Formula, Symmetry, System, Theory, "Distance from the Br atom to its nearest neighbour, Ge (charge +1) [Å]", Displacement of the Br atom from the lattice site (charge +1) [Å], "Distance from the Br atom to its nearest neighbour, Ge (charge -1) [Å]", Displacement of the Br atom from the lattice site (charge -1) [Å]
orthorhombic germanium selenide, -, bromine atom occupying a selenium lattice site, r²SCAN+rVV10, 2.64, 0.14, 2.57, 0.14
GeAsSe, Pnna, bromine atom occupying a selenium lattice site, r²SCAN+rVV10, 2.47, 0.12, 2.36, 0.13